Sc2AuSi3 (space group Fmmm, #69) by r²SCAN => n(Sc 3d) per atom summed over filled states 2.0, EF-referenced center of mass of the occupied Sc 3d partial DOS -2.28 eV, n(Au 5d) per atom summed over filled states 9.5, EF-referenced center of mass of the occupied Au 5d partial DOS -6.48 eV, n(Si 3p) per atom summed over filled states 3.2, EF-referenced center of mass of the occupied Si 3p partial DOS -4.38 eV